tetragonal intermetallic CaPt4Zn2 (I4/mmm, No. 139) by r2SCAN meta-GGA => theoretical density 13.63 g/cc, energy above the lowest-energy combination of other phases 232 meV atom⁻¹, cohesive energy of the solid 4.53 eV per atom, total DOS at the Fermi energy 0.61 per eV per atom